DFT results

At the DFT-r2SCAN level, the (10-10) surface plane of trigonal V2C (P-3m1) (terminated by V over C) shows a surface energy of 3.54 J/m².
At the DFT-r2SCAN level, the (0001) surface of Mg4PdPt2Ag (R-3m) (ending in half a plane of Ag over Mg) shows a surface energy of 1.13 J/m².
According to r2SCAN+rVV10, the (100) surface plane of cubic NbTl3Se4 (I-43m) (terminated by 2 Se over Tl3Nb) has a surface energy of 0.30 J/m².
According to DFT-r2SCAN, the (100) surface plane of tetragonal Cr2LaSi2C (P4/mmm) (terminated by half a layer of CrSi2 over LaCrC) has a surface energy of 1.56 J/m².
At the DFT-r2SCAN level, the (010) surface plane of orthorhombic Al3Co (Pnma) (terminated by Al over CoAl) shows a surface energy of 1.73 J/m².
At the DFT-r2SCAN level, the (0001) surface plane of hexagonal Ru3YbB2 (P6/mmm) (terminated by half a layer of YbB2 over 3 Ru) shows a surface energy of 2.68 J/m².
According to DFT-r2SCAN, the (010) surface plane of orthorhombic CrYB4 (Pbam) (terminated by 2 B over Y) has a surface energy of 3.00 J/m².
According to DFT-r2SCAN, the (10-10) surface plane of hexagonal Ga2Y (P6/mmm) (terminated by Ga over Y) has a surface energy of 1.62 J/m².
At the r2SCAN+rVV10 level, the (310) surface plane of tetragonal Al2BaSe4 (P4/nbm) (terminated by 0.5 Se (out of 2 Se) over half a layer of Ba, 0.5 Se (out of 2 Se), half a layer of Al, 1.5 Se (out of 2 Se), half a layer of Ba, 1.5 Se (out of 2 Se) and 2 Al) shows a surface energy of 0.48 J/m².
At the DFT-r2SCAN level, the (0001) surface plane of trigonal Ta2CdBa3O9 (P-3m1) (terminated by half a layer of Cd over Ba) shows a surface energy of 1.17 J/m².
According to DFT-r2SCAN, the (103) surface plane of tetragonal Sn2La4O (I4/mmm) (terminated by half a layer of La over La and Sn) has a surface energy of 0.82 J/m².
According to r2SCAN+U, the (100) surface plane of monoclinic Mg3MnO8B2 (C2/m) (terminated by O over Mg, O and B) has a surface energy of 0.64 J/m².
At the DFT-r2SCAN level, the (103) surface plane of tetragonal V2La3N6 (I4/mmm) (terminated by La over 2 N) shows a surface energy of 1.50 J/m².
At the DFT-r2SCAN level, the (100) surface plane of tetragonal Pd5Ni (P4/mmm) (terminated by half a layer of NiPd2 over 3 Pd) shows a surface energy of 1.82 J/m².
At the DFT-r2SCAN level, the (10-11) surface plane of rhombohedral Sn4AuNi2 (R-3m) (terminated by Sn over Sn and Ni) shows a surface energy of 0.81 J/m².
According to DFT-r2SCAN, the (10-14) surface plane of rhombohedral Y2CSe (R-3m) (terminated by Y over CSe) has a surface energy of 0.79 J/m².